[DD-PBE0 on r²SCAN geometries] interstitial Zn in amorphous SiOCN containing 11% H, q = 0, mean over supercells (remark: not checked against measurements; the glass is a bond-switching model; a lower path may be missing; charge or spin leaves the guest in some cells; an electronic state is unsure): Em (10 Å, from lowest-energy site) = 2.88 eV
[r2SCAN meta-GGA] MgO (Fm-3m), interstitial O, charge -2, Td symmetry, atom: the defect's O, with 4 Mg as neighbours: highest local vibrational mode (LVM) frequency with only this atom allowed to move = 687 1/cm, ν̃_E (intermediate-stiffness axis, all other atoms fixed) = 686 1/cm, Einstein-oscillator wavenumber ν̃_E for one atom vibrating along its axis of smallest force constant in an otherwise rigid lattice = 683 1/cm